{"compound": "a-Si:H with 10 at.% H (H12Si108 model)", "system": "one CH4 molecule", "method": "r2SCAN+rVV10", "remark": "not checked against measurements; a learned potential made the glass; in some cells a lower path may be missing, or what the saddle joins is unconfirmed, or the barrier is only a lower bound for its path, or one of the path's saddles is unconfirmed, so the barrier may be too low", "permeation energy barrier ΔE_perm (top of the easiest pathway through the glass, with the free gas as zero), median value for 5 cells [eV]": 4.84, "ZPE-corrected E_a for permeation (energy maximum on the lowest-barrier route through the amorphous solid, relative to the free gaseous permeant, median of 5 cells) [eV]": 4.81, "overall diffusion barrier along the optimal minimum-energy path (MEP) through the glass, referenced to the lowest-energy site (5-cell median) [eV]": 5.16, "ZPE-corrected E_a for diffusion (energy maximum on the lowest-barrier route through the amorphous solid, relative to the deepest site, median of 5 cells) [eV]": 5.08}
{"compound": "glassy Al2SiO5", "system": "one H2 molecule", "method": "PBE0-D3(BJ) on r2SCAN+rVV10 geometries", "remark": "not checked against measurements; a learned potential made the glass", "permeation energy barrier ΔE_perm (top of the easiest pathway through the glass, with the free gas as zero), median value for 5 cells [eV]": 1.20}